MoNiAl [P-6m2] by HSE06 -> computed bandgap energy 0.00 eV